Simulation summary

Crystal; Case; Theory; Average DOS within approximately ±0.4 eV of the Fermi level [states/eV per atom]
A15 Cr; Mo substitutional (14-fold site), 1 in 32; HSE06; 0.401